[r²SCAN] Ti4O3N (Pm-3m): bulk modulus = 229 GPa